When Au_Mg in cubic Mg1 O1 (Fm-3m) (charge 0, spin 1/2, about D4h symmetry, nucleus: Au with 6 O at 2.19 to 2.37 Å, part of the defect and with the most spin) is calculated with PBEsol on HSE06 geometries (remark: transition-metal guests' couplings missed their lab check; the orbital term is left out, and may be large), the isotropic ¹⁹⁷Au hyperfine coupling a is -117 MHz and the axial ¹⁹⁷Au hyperfine coupling b (A∥ = a + 2b) is -22.8 MHz.